Compound & Case & Theory & Remark & Vacancy hopping barrier through exchange with a neighbouring Zr atom [eV] \\
\hline
a vacancy of Zr in amorphous Ni50Zr50 & mean over sites & PBEsol on r2SCAN geometries & not checked against measurements; a learned potential made the glass; only 2 sites gave a value; sites were chosen for an easy hop of the host's atom & 0.18 \\